formula, space group, case, theory, remark, result
LuNbO4, P2/c, "Lu-site vacancy (V_Lu), under the most favorable growth conditions for the defect", r²SCAN with HSE06 band edges, further charges may be stable, "formation energy (charge +3, Fermi level at VBM) 4.08 eV; formation energy (charge +2, Fermi level at VBM) 3.79 eV; formation energy (charge +1, Fermi level at VBM) 4.67 eV; formation energy (charge 0, Fermi level at VBM) 5.79 eV; formation energy (charge -1, Fermi level at VBM) 7.18 eV; formation energy (charge -3, Fermi level at VBM) 9.95 eV"
BaAg2SnSeS3, P1, "Se-site vacancy (V_Se), under the most favorable growth conditions for the defect", r²SCAN+rVV10 with HSE06 band edges, further charges may be stable, "formation energy (charge 0, Fermi level at VBM) 1.20 eV"
Ba2ZnGe2O7, P-42_1m, "Ni incorporated on the Zn sublattice (Ni_Zn), under the most favorable growth conditions for the defect", r²SCAN with HSE06 band edges, -, "formation energy (charge +2, Fermi level at VBM) -1.64 eV; formation energy (charge +1, Fermi level at VBM) -1.59 eV; formation energy (charge 0, Fermi level at VBM) 0.45 eV; formation energy (charge -1, Fermi level at VBM) 5.38 eV; formation energy (charge -2, Fermi level at VBM) 10.44 eV"
Ba2CaAl2P4, C2/m, "Ba vacancy, in the growth that favours it most", r²SCAN+rVV10 with HSE06 band edges, further charges may be stable, "formation energy (charge 0, Fermi level at VBM) 2.29 eV; formation energy (charge -2, Fermi level at VBM) 2.76 eV"
rhombohedral BiAlO3, -, "Al-site vacancy (V_Al), under the most favorable growth conditions for the defect", r²SCAN with HSE06 band edges, further charges may be stable, "formation energy (charge -1, Fermi level at VBM) 5.80 eV; formation energy (charge -3, Fermi level at VBM) 7.37 eV"
Mg2Si2As3P, C2, "Al on Si's site, in the growth that favours it most", r²SCAN with HSE06 band edges, -, "formation energy (charge +1, Fermi level at VBM) 1.70 eV; formation energy (charge 0, Fermi level at VBM) 1.36 eV; formation energy (charge -1, Fermi level at VBM) 1.40 eV"
CsK2Sb, Fm-3m, "Sn on Sb's site, in the growth that favours it most", r²SCAN+rVV10 with HSE06 band edges, -, "formation energy (charge +1, Fermi level at VBM) 0.01 eV; formation energy (charge 0, Fermi level at VBM) 0.42 eV; formation energy (charge -1, Fermi level at VBM) 1.56 eV"
trigonal Te, -, "substitutional O (O_Te), under the most favorable growth conditions for the defect", r²SCAN+rVV10 with HSE06 band edges, -, "formation energy (charge +1, Fermi level at VBM) 2.32 eV; formation energy (charge 0, Fermi level at VBM) 1.43 eV; formation energy (charge -1, Fermi level at VBM) 2.17 eV; formation energy (charge -2, Fermi level at VBM) 2.24 eV"
KNaSmTaO5, P4/nmm, "O-site vacancy (V_O), Wyckoff 8j, (x, y, z) = (0.02, 0.02, 0.67), defect E_f minimized over growth conditions", r²SCAN with HSE06 band edges, further charges may be stable, "formation energy (charge +2, Fermi level at VBM) -6.25 eV; formation energy (charge +1, Fermi level at VBM) -2.47 eV; formation energy (charge 0, Fermi level at VBM) 1.35 eV"
BaGa2Se4, Cccm, "Ga-site vacancy (V_Ga), under the most favorable growth conditions for the defect", r²SCAN+rVV10 with HSE06 band edges, -, "formation energy (charge +3, Fermi level at VBM) 0.96 eV; formation energy (charge +2, Fermi level at VBM) 0.87 eV; formation energy (charge +1, Fermi level at VBM) 1.47 eV; formation energy (charge 0, Fermi level at VBM) 2.42 eV; formation energy (charge -1, Fermi level at VBM) 3.60 eV; formation energy (charge -2, Fermi level at VBM) 5.40 eV"
HfS3, Cmcm, "N incorporated on the S sublattice (N_S), 8g site at (0.2, 0.91, 0.25), under growth conditions most favorable to the defect", r²SCAN+rVV10 with HSE06 band edges, -, "formation energy (charge +1, Fermi level at VBM) 2.61 eV; formation energy (charge 0, Fermi level at VBM) 2.64 eV; formation energy (charge -1, Fermi level at VBM) 3.66 eV"
Ba3HfF10, Cmcm, "Sm incorporated on the Ba sublattice (Sm_Ba), Wyckoff position 4c at (0, 0.11, 0.25), growth conditions giving the defect its lowest formation energy", r²SCAN with HSE06 band edges, further charges may be stable, "formation energy (charge +1, Fermi level at VBM) -6.01 eV; formation energy (charge 0, Fermi level at VBM) 1.92 eV; formation energy (charge -1, Fermi level at VBM) 10.26 eV; formation energy (charge -2, Fermi level at VBM) 18.43 eV; formation energy (charge -3, Fermi level at VBM) 27.35 eV"